First-principles data

SrMg5Bi4 (P-3m1), holes by r²SCAN + spin-orbit coupling (remark: The undoped crystal's own electrons and holes change the coefficient by 10 μV/K or more up to 10¹⁹ per cm³ at 300 K, up to 10²⁰ at 600 K and up to 10²⁰ at 900 K, and the second set's often at heavier doping and lower temperature too. Those values, of which some even have their sign reversed, hang on the gap, and on giving electrons and holes the same relaxation time. r2SCAN usually makes a gap too narrow. HSE06 gives these bands no gap) -> (S²σ/τ)_max at room temperature 3.4 ×10¹⁰ W/(m K² s), (S²σ/τ)_max at T = 600 K 9.3 ×10¹⁰ W/(m K² s), (S²σ/τ)_max at T = 900 K 14 ×10¹⁰ W/(m K² s)
Ba$_{2}$WS$_{5}$ (I4mm, #107) by HSE06 + spin-orbit coupling -> intrinsic electrical conductivity divided by the relaxation time at 600 K 4.1e-05 ×10¹⁸ per Ω m s, intrinsic electrical conductivity divided by the relaxation time at 900 K 0.0037 ×10¹⁸ per Ω m s
Cd$_{2}$TeS (R3m, #160), n-type conduction by r²SCAN + spin-orbit coupling (remark: The undoped crystal's own electrons and holes change the coefficient by 10 μV/K or more up to 10¹⁸ per cm³ at 600 K and up to 10¹⁹ at 900 K, and the second set's often at heavier doping and lower temperature too. Those values hang on the gap, and on giving electrons and holes the same relaxation time. r2SCAN usually makes a gap too narrow. HSE06 gives these bands a gap of 0.59 eV) -> Seebeck coefficient S at T = 900 K and doping concentration 1e+18 cm⁻³ -97 μV K⁻¹, Seebeck coefficient S at T = 900 K and doping concentration 1e+19 cm⁻³ -156 μV K⁻¹, Seebeck coefficient S at T = 900 K and doping concentration 1e+20 cm⁻³ -78 μV K⁻¹
CrSbSe4 (C2/m), at 600 K by r²SCAN+rVV10 -> percentage ratio of third-order to harmonic forces under classical thermal sampling 26, four-phonon share of heat-carrying phonon scattering in per cent 9, off-diagonal contribution to lattice thermal conductivity in percent 1